transition-state theory on RPBE//r2SCAN+rVV10 gives the etch step (*O)3SiF + ClF3(g) → (*O)2SiF2 + *OClF2 (ClF3 breaking the Si-O back bond) on amorphous SiO2 surface bearing 4.1 OH per square nanometer (at the Si that starts bonded to F at 1.59, O at 1.60, O at 1.61 and O at 1.63 Å, whose 1.63 Å bond breaks, 1.45 nm² cell) (remark: r2SCAN+rVV10 missed its lab check on barriers; a lower path may exist; one patch of a glass that a learned potential made; one site of one small amorphous model; the reference surface relaxed to a lower form; the surface is metastable, as it has a lower form) a log10 of the rate of crossing the barrier in s⁻¹ (from the gas at 1 Torr, per free site, 25 °C) of -21.5, a log10 of the rate of crossing the barrier in s⁻¹ (from the gas at 1 Torr, per free site, 250 °C) of -12.0 and a log10 of the rate of crossing the barrier in s⁻¹ (from the gas at 1 Torr, per free site, 600 °C) of -6.8.
transition-state theory on r2SCAN+rVV10 gives the reaction SiHCl3(g) → SiHCl2* + Cl* (dissociative adsorption; the two halves go to the two atoms of one dimer) at whichever two nearby dimer atoms give the lowest path (bare Si and bare Si) on unpassivated, adsorbate-free Si(001) surface, 2×1 (2.36 nm² cell) (remark: this method missed its lab check on barriers; a barrierless path may exist) a log10 of the rate of crossing the barrier in s⁻¹ (from the gas at 1 Torr, per free site, 400 °C) of 2.4, a log10 of the rate of crossing the barrier in s⁻¹ (from the gas at 1 Torr, per free site, 600 °C) of 2.1, a log10 of the rate of crossing the barrier in s⁻¹ (from the gas at 1 Torr, per free site, 800 °C) of 2.0, a log10 of the rate of crossing the barrier in s⁻¹ (from the gas at 1 Torr, per free site, 1000 °C) of 2.0, a log10 of the rate constant of crossing the barrier in s⁻¹ (from the adsorbed state, 400 °C) of 10.8 and a log10 of the rate constant of crossing the barrier in s⁻¹ (from the adsorbed state, 600 °C) of 11.0.
transition-state theory on r2SCAN+rVV10 predicts that the reaction SiH2Cl2(g) + H* → SiHCl2* + H2(g) (exchange with a surface group; the two bonds swap partners) at a surface Ge atom on hydrogen-terminated Ge(111) surface (1.25 nm² cell) (remark: not checked against measurements) has a log10 of the rate of crossing the barrier in s⁻¹ (from the gas at 1 Torr, per free site, 300 °C) of -15.6, a log10 of the rate of crossing the barrier in s⁻¹ (from the gas at 1 Torr, per free site, 400 °C) of -13.0, a log10 of the rate of crossing the barrier in s⁻¹ (from the gas at 1 Torr, per free site, 500 °C) of -11.0, a log10 of the rate constant of crossing the barrier in s⁻¹ (from the adsorbed state, 300 °C) of -6.3 and a log10 of the rate constant of crossing the barrier in s⁻¹ (from the adsorbed state, 400 °C) of -3.5.
transition-state theory on r2SCAN+rVV10 gives the etch step (*Ge)(*Si)Si(OH)2 + H2O(g) → (*Ge)Si(OH)3 + *SiH (H2O breaking the Si-Si back bond; once the site has reacted with 1 H2O) on Si0.5Ge0.5(100)-(2×1), with one H on each dimer atom (at the Si that starts bonded to O at 1.64, O at 1.65, Si at 2.36 and Ge at 2.41 Å, whose 2.36 Å bond breaks, 1.22 nm² cell) (remark: this method missed its lab check on barriers; one random arrangement of the alloy) a log10 of the rate of crossing the barrier in s⁻¹ (from the gas at 1 Torr, per free site, 25 °C) of -12.6, a log10 of the rate of crossing the barrier in s⁻¹ (from the gas at 1 Torr, per free site, 250 °C) of -6.5, a log10 of the rate of crossing the barrier in s⁻¹ (from the gas at 1 Torr, per free site, 600 °C) of -3.1, a log10 of the rate constant of crossing the barrier in s⁻¹ (from the adsorbed state, 25 °C) of -9.8, a log10 of the rate constant of crossing the barrier in s⁻¹ (from the adsorbed state, 250 °C) of -0.5 and a log10 of the rate constant of crossing the barrier in s⁻¹ (from the adsorbed state, 600 °C) of 4.4.